Computed values

compound	symmetry	system	theory	remark	isotropic HFCC for ¹³C [MHz]	¹³C anisotropic hyperfine parameter b (A∥ = a + 2b) [MHz]
4H-SiC	P63mc	B on Si's site next to Sc on Si's site, 4H polytype, charge -1, spin 1/2, on the hexagonal site of Si and the quasi-cubic site of Si, about Cs symmetry, nucleus: C with 1 B at 1.69 Å, 2 Si at 1.88 Å and 1 Sc at 2.15 Å, with the most spin	r2SCAN on HSE06 geometries	in a test radical the isotropic part was over 25% off the all-electron value	119	57.8